Zr3CoAl3Ge2 [P-62m] by r2SCAN meta-GGA -> compression modulus 130 GPa
NaSr3Br7 [Cmcm] by r²SCAN+rVV10 -> energy separation ΔE to the next valence band 0.00 eV
Li2MnV(PO4)2F2 [P-1] by r²SCAN+U shifted to the HSE06 gap -> index of refraction at 589 nm along a principal axis tilted 49° from a 1.65, refractive index at 589 nm in a direction 39° from the b axis 1.77, 589 nm refractive index for polarization 29° off the c-axis 2.14
C10H8FNO4 [P-1] by r²SCAN+rVV10 -> C–H nearest-neighbor distance 1.08 Å, O–N nearest-neighbor distance 1.24 Å, C–O nearest-neighbor distance 1.34 Å, first-neighbor distance r(C–C) 1.35 Å, C–F nearest-neighbor distance 1.35 Å
C15H30O4 [P1] by r²SCAN+rVV10 -> C45 5.1 GPa, C46 3.4 GPa, C56 0.5 GPa
Sc3Mg12Ag [P4/mmm] by r2SCAN meta-GGA -> compression modulus 46 GPa
SrMn7N10 [Pc] by r2SCAN meta-GGA -> total magnetic moment per atom 0.00 Bohr magnetons per atom
Ca2LaCu9 [R-3m] by r2SCAN meta-GGA (remark: metallic, and in good metals electrons carry most of the heat) -> ratio of bulk modulus to shear modulus 2.91, longitudinal sound velocity 4.31 km/s, speed of sound (transverse waves) 2.09 km/s, average speed of sound 2.35 km/s, θ_Debye 277 K, minimum lattice thermal conductivity 0.74 W/mK
Ba8Sr2Ag [C2/m] by r2SCAN meta-GGA -> compression modulus 10 GPa
Ti2Cr4Al3C3 [C2/c] by r2SCAN meta-GGA -> compression modulus 157 GPa
InAlS3 [P61] by r2SCAN meta-GGA -> Bader volume averaged over In sites 17.3 Å3, Bader volume averaged over Al sites 5.2 Å3, Bader volume averaged over S sites 32.2 Å3
Au8Zn5Ga [I-4] by r2SCAN meta-GGA -> PDOS(E_F) of gold 5d orbitals per eV per atom of Au 0.066, PDOS(E_F) of zinc 3d orbitals per eV per atom of Zn 0.007, PDOS(E_F) of gallium 4s orbitals per eV per atom of Ga 0.11, PDOS(E_F) of gallium 4p orbitals per eV per atom of Ga 0.39
BiTi4S8 [C2] by r2SCAN meta-GGA -> electron band mass 1.40 m_0
La2ZrPd9 [P4/mmm] by r2SCAN meta-GGA -> DOS at the Fermi level 0.22 per eV per atom
KAgLa2Br8 [P2/m] by r²SCAN+rVV10 -> E_hull 109 meV/atom, cohesive energy 3.87 eV/atom, crystal density 4.16 g cm⁻³
Ba5Nb2O10 [Cmc21] by r2SCAN meta-GGA -> hole effective mass along [001] 11 m_0
Sr2MnNbO6 [C2/m] by r²SCAN + spin-orbit coupling -> μ_orb of Mn (spins ∥ [0.57 0 1]) -0.026 Bohr magnetons, Mn orbital moment for magnetization along the b axis -0.005 Bohr magnetons
Sc3CoAg [Fmmm] by r2SCAN meta-GGA -> PDOS(E_F) of scandium 3d orbitals per eV per atom of Sc 0.69, PDOS(E_F) of cobalt 3d orbitals per eV per atom of Co 0.22, PDOS(E_F) of silver 4d orbitals per eV per atom of Ag 0.059
AgCrO3F [C2/m] by r2SCAN meta-GGA -> ratio of bulk modulus to shear modulus 3.00, longitudinal sound velocity 2.07 km/s, speed of sound (transverse waves) 0.99 km/s, average speed of sound 1.12 km/s, θ_Debye 136 K, minimum lattice thermal conductivity 0.38 W/mK
HfNiGa [P-62c] by r2SCAN meta-GGA -> 400–700 nm absorption cross section per volume of a sphere in water in the small-particle limit 11 μm²/μm³, 700–1350 nm absorption cross section per volume of a sphere in water in the small-particle limit 3.5 μm²/μm³
Ca2AgBi [P4/mmm] by r²SCAN+rVV10 -> V_zz(Ca) -0.39 ×10²¹ V/m², η_Q(Ca) 0.29, magnitude of C_Q(Ca) 0.388 MHz, frequency of the uppermost Ca NQR line 0.082 MHz, V_zz(Ag) -5.18 ×10²¹ V/m², η_Q(Ag) 0.00
PdZnIn [I4/mmm] by r2SCAN meta-GGA -> plasma frequency ω_p 7.01 eV, √⟨v_F²⟩ 9.90 ×10⁵ m/s, resistivity–mean free path product (ρλ) 10.3 ×10⁻¹⁶ Ω m², minimum plasma frequency 6.92 eV, plasma frequency along the direction where it is highest 7.18 eV, ρλ product along the best axis 10.1 ×10⁻¹⁶ Ω m²
TiPd9Bi2 [P4/mmm] by r2SCAN meta-GGA (remark: metallic, and in good metals electrons carry most of the heat) -> ratio of bulk modulus to shear modulus 3.66, longitudinal sound velocity 4.15 km/s, speed of sound (transverse waves) 1.86 km/s, average speed of sound 2.09 km/s, θ_Debye 245 K, minimum lattice thermal conductivity 0.68 W/mK
CsRh2As2 [I4/mmm] by r2SCAN meta-GGA -> perceptual lightness L* 69, color coordinate a* -5, CIELAB b* 0.00, C* (CIELAB color) 5